Computed values

Within r²SCAN, the (010) surface of Sc3NiZn2 (Cmmm) (20.6 Å film) is found to have an average nearest-neighbor distance ⟨d_NN⟩ of 2.749 Å, a distance between the top and bottom atomic planes of the slab of 18.29 Å and a minimum nearest-neighbour distance of 2.596 Å.

YBiSe (100) (P4/nmm, #129) (10.6 Å thick film) was studied in r²SCAN, where its average nearest-neighbor distance ⟨d_NN⟩ equals 2.928 Å, its distance between the top and bottom atomic planes of the slab equals 9.399 Å and its minimum nearest-neighbour distance equals 2.700 Å.

Within r²SCAN, Mg2TiAu3 (110) (P4/mmm, #123) (8.9 Å thick film) is found to have an average nearest-neighbor distance ⟨d_NN⟩ of 2.757 Å, a distance between the top and bottom atomic planes of the slab of 6.931 Å and a minimum nearest-neighbour distance of 2.726 Å.

Within r²SCAN, the (11-20) surface of YNiCuZn (R3m) (8.3 Å film) is found to have an average nearest-neighbor distance ⟨d_NN⟩ of 2.483 Å, a distance between the top and bottom atomic planes of the slab of 6.235 Å and a minimum nearest-neighbour distance of 2.353 Å.